DFT results

Crystal, Space group, Case, Method, Remark, Result
gaseous As(O)H2, -, name: dihydridooxoarsenic, r²SCAN-D4//ωB97X-D3(BJ), not checked against measurements, vertical ionization energy 10.18 eV; IP_ad 9.28 eV; vertical EA 1.83 eV; adiabatic electron affinity EA_ad 2.09 eV; negative-ion vertical detachment energy 2.18 eV
4H-SiC, P63mc, "Ga on C's site, 4H polytype, hexagonal (h) C site, charge +1, 2 unpaired electrons, no free-carrier scattering, averaged over directions", r²SCAN + T-matrix and Boltzmann transport, "this method missed its lab check on dopants that give free carriers; the defect's scattering is probably a little low; leaves out scattering by the defect's spin or reorientation; rough, as it's largely extrapolated to long waves", lattice thermal conductivity (LTC) with 1 × 10^21 defects/cm^3 at T = 300 K 48.1 W/m-K
cubic Mo, Im3̄m, "O atoms randomly occupying interstitial sites, c = 6.0/100 per lattice site", DFT-PBEsol, not fully relaxed, shortest O–O distance 2.33 Å; minimum O–Mo nearest-neighbor distance 1.94 Å; shortest Mo–Mo distance 2.36 Å
"interstitial C at an asymmetric Σ75 (3 4̄ 0)/(2 1̄1 10) GB in fcc Rh, 52.2°", -, "site at rank 2 of 141 in descending stability according to a machine-learned interatomic potential, solute atoms per area 0.92 nm⁻²", DFT-r2SCAN, -, shortest carbon-rhodium distance 1.93 Å; Bader charge q_B of the C impurity -0.52 e; atomic volume of the C solute (Voronoi) 9.8 Å3
amorphous HfO₂ with 6.7 OH per 100 Å² of surface, -, "reaction O-H* + HfCp(NMe2)3 → O-Hf(C5H5)(NMe2)2* + HNMe2 (HfCp(NMe2)3 = (cyclopentadienyl)tris(dimethylamido)hafnium) at a full inhibitor layer of butyl(dimethylamino)dimethylsilane (bound by SiMe2(nBu)(NMe2) + H* → SiC6H15* + C2H7N; 2.5 per nm²), 1.19 nm² slab cell, gas phase at 10 Pa", transition-state theory on r²SCAN+rVV10, "not checked against measurements; from a constrained structure, not a true saddle; one patch of a glass that a learned potential made; the final products' energy is unknown; with estimated vibrations", "log10 of the net turnover frequency in s⁻¹ at 150 °C, neglecting competing reactions -74.3; log10 of the net turnover frequency in s⁻¹ at 250 °C, neglecting competing reactions -61.4; log10 of the net turnover frequency in s⁻¹ at 350 °C, neglecting competing reactions -52.7"
beta-Si₃N₄, P6₃/m, "Hᵢ-B_Si complex, net spin moment: 1 μB for charge -1, 0 μB for charge -2, metastable defect configuration for charge -2", HISS, "one charge is never the lowest (negative U); it has rearranged away from the named sites; the pair isn't bound at some charges; one vibration describes it poorly; such barriers missed their lab check, and real ones can be far lower", "classical barrier to electron trapping by the defect in charge state -1, from configuration-coordinate curves 0.75 eV; Marcus activation energy for electron capture by the defect in charge state -1 0.06 eV; Marcus barrier for hole capture in charge state -2 0.38 eV"
gaseous Fe(CO)(NO)2, -, name: carbonyldinitrosyliron, ωB97X-D3(BJ), -, Fe–C distance 1.939 Å; distance between the central Fe atom and a coordinating N atom 1.749 Å; bond angle ∠(C–Fe–N) 109 degrees; N–Fe–N angle 143 degrees
"aqueous conversion of [Cu(SO4)(H2O)3]⁻ (roughly tetrahedral, singlet, ligand bound by 1 sulfuryl O) to [Cu(SO4)(H2O)2]⁻ (T-shaped, singlet, ligand bound by 1 sulfuryl O)", -, "balanced by liquid water; ligand, in any protonation state: sulfate", r²SCAN-D4/SMD//B3LYP-D4 with no outer waters, not checked against measurements, "standard Gibbs energy change (ΔG°, 25 °C) -1.9 kJ/mol"